First-principles data

Q: What does r2SCAN give for La3Y5O12 (lanthanum yttrium oxide) (P1) (remark: signs depend on the cell's orientation)?
A: The SHG coefficient d23 is 0.47 pm/V, the SHG coefficient d22 is -0.38 pm/V, the SHG coefficient d11 is -0.32 pm/V, the SHG coefficient d13 is 0.24 pm/V, the SHG coefficient d12 is 0.18 pm/V and the SHG coefficient d14 is 0.07 pm/V.

Task: estimate the r2SCAN result for tantalum arsenide (I41md).
Answer: thermal pressure slope ∂Pth/∂T along a at 300 K 3.6 MPa/K, thermal pressure coefficient along the b axis at 300 K 3.6 MPa/K and compressive thermal stress along c per unit temperature rise in a fixed cell at 300 K 3.0 MPa/K

Task: estimate the r2SCAN result for TaRhGe (Pnma).
Answer: rms displacement u_rms of Ta along [100] at T = 298 K 0.059 Å, RMS atomic displacement (Ta, b axis, 298 K) 0.071 Å, root-mean-square displacement of tantalum along the c axis at 298 K 0.064 Å, rms displacement u_rms of Rh along [100] at T = 298 K 0.060 Å, RMS atomic displacement (Rh, b axis, 298 K) 0.061 Å and root-mean-square displacement of rhodium along the c axis at 298 K 0.062 Å

Task: estimate the r2SCAN result for HfMn6Ge6 (hafnium manganese germanide) (P6/mmm).
Answer: orientation-averaged linear expansion coefficient α(300 K) 12.2 ppm/K, mean coefficient of linear thermal expansion from 300 to 1000 K 13.2 ppm/K, direction-averaged linear thermal expansivity at 300 K from a full quasi-harmonic calculation 13.2 ppm/K, electronic contribution to the thermal expansion coefficient 0.3 ppm/K, average Gruneisen parameter at 300 K 1.85 and (∂P/∂T)_V at 300 K 5.1 MPa/K

Task: estimate the r2SCAN result for AgNbTeO6 (P-31c) (remark: has imaginary modes).
Answer: electronic contribution to the dielectric constant 4.75, optical refractive index 2.18, n_max − n_min 0.357, reflectance R (hν < Eg) 0.138, electronic polarizability αe 16.3 Å³ per formula unit and highest polar longitudinal optical phonon frequency 698 1/cm

Q: What does r2SCAN+rVV10 give for CsCl-type rubidium chloride (at a temperature of 300 K)?
A: The 50% quantile of the κL-weighted phonon frequency distribution is 41 1/cm and the 90% quantile of the κL-weighted phonon frequency distribution is 102 1/cm.

Q: What does r2SCAN+SOC give for Ba3Si4 (barium silicide) (P42/mnm) (remark: The undoped crystal's own electrons and holes change the coefficient by 10 μV/K or more up to 10¹⁹ per cm³ at 300 K, up to 10²⁰ at 600 K and up to 10²¹ at 900 K, and the second set's often at heavier doping and lower temperature too. Those values, of which some even have their sign reversed, hang on the gap, and on giving electrons and holes the same relaxation time. r2SCAN usually makes a gap too narrow. HSE06 gives these bands a gap of 0.33 eV)?
A: The intrinsic Seebeck coefficient along the a axis at 300 K is -46 μV K⁻¹, the intrinsic Seebeck coefficient along the a axis at 600 K is -96 μV K⁻¹, the intrinsic Seebeck coefficient along the a axis at 900 K is -140 μV K⁻¹, the Sc (undoped, 300 K) is -182 μV K⁻¹, the Sc (undoped, 600 K) is -88 μV K⁻¹ and the Sc (undoped, 900 K) is -88 μV K⁻¹.

Task: estimate the r2SCAN+U result for BaMoF6 (barium molybdenum fluoride) (P-1).
Answer: energy above hull (E_hull) 0.0 meV atom⁻¹ and calculated density 4.96 g/cm^3

Task: estimate the r2SCAN+rVV10 result for Ag2In2TeS3 (C2) (at a temperature of 300 K).
Answer: lattice component of thermal conductivity (κl) 0.58 W m⁻¹ K⁻¹, κL (isotopically pure) 0.58 W m⁻¹ K⁻¹, phonon thermal conductivity κph in grains of size 100 nm 0.49 W m⁻¹ K⁻¹, lattice component of thermal diffusivity 0.39 mm²/s, heat capacity at constant volume (Cv) 1.48 MJ/(m³ K) and anharmonic linewidth/frequency (heat-capacity-weighted, %) 4.9

Task: estimate the r2SCAN result for Nd2Pt2O7 (neodymium platinum oxide) (Fd-3m).
Answer: strongest IR peak position 568 1/cm, infrared intensity IIR of the strongest IR-active phonon 3644 km/mol, sum of IR intensities 6786 km/mol and highest polar longitudinal optical phonon frequency 636 1/cm

Task: estimate the r2SCAN result for the La-Rh-In compound LaRhIn5 (P4/mmm).
Answer: Drude plasma frequency in the a direction 5.0 eV and Drude plasma energy ħω_p in the c direction 4.0 eV

Q: What does r2SCAN give for Ba3SrN2F2 (Cm)?
A: The highest polar longitudinal optical phonon frequency is 451 1/cm.